Computed values

ClMg2P(11-20) slab (P-6m2, No. 187), thickness t = 11.2 Å by GGA-PBEsol → electron affinity 3.47 eV
GeNi2Si(100) slab (P2_1, No. 4), thickness t = 14.0 Å by r2SCAN+rVV10 (remark: doubtful: it includes the strain energy of another functional's geometry) → surface energy per unit area 0.95 J m-2